Computed values

1. otherwise hydrogen-saturated 2×1 silicon (001) surface, band of the umbrella of SiH3 bonded to Si (one mode per cell) at the reacting site after the step Si2H6(g) → Si2H5* + H* (at the two atoms of one dimer (bare Si and bare Si)), cell area 2.4 nm²: rev-vdW-DF2 (remark: not checked against measurements; the product may have lower forms) IR intensity per cell with the field normal to the surface 5.7 km/mol
2. gaseous n-C3F7, name: heptafluoropropyl radical: ωB97M-V//ωB97X-D3(BJ) cation relaxation energy (E_relaxed − E_neutral geometry) -1.24 eV, anion energy change on optimisation from the neutral molecule's geometry -0.97 eV
3. dissociative electron attachment to gas-phase IrOF yielding O⁻ and IrF: ωB97M-V//ωB97X-D3(BJ) (remark: not checked against measurements; unsure, as CCSD(T) disagrees; includes a large, rough spin-orbit shift) 0 K thermochemical threshold energy 4.03 eV
4. Σ3 (11-1)/(-1-15)[1-10] asymmetric tilt GB in IrAl with the CsCl structure: PBEsol + Landauer transport (remark: the same calculation in r2SCAN missed its lab check on pure metals' clean boundaries; may not be converged) ASR (area-specific resistance) 7.74 fΩ m², R̄ (incident from (11-1) grain) 71.6 %, R̄ (incident from (-1-15) grain) 72.2 %, area-normalized Landauer conductance 0.09287 ×10¹⁵ S/m²